First-principles data

Calculations on tetragonal Ti₂CuPd₅ (I4/mmm) ((001) in-plane biaxial strain of -1.2%) with DFT (r2SCAN) (remark: doubtful: two programs disagree under PBEsol) yield a net magnetic moment of 0.15 μB/atom. With hybrid DFT (HSE06), we obtain for rhombohedral Al₂GaP₃ (R3) a formation energy of -0.66 eV/atom. With hybrid DFT (HSE06), we obtain for trigonal InGa₂N₃ (P3m1) ((0001) in-plane biaxial strain of +2.4%) a theoretical band gap of 1.48 eV. Calculations on orthorhombic Rb₂K₃NaO₂Te (Pmm2) with hybrid DFT (HSE06) yield a theoretical smallest direct gap of 1.686 eV.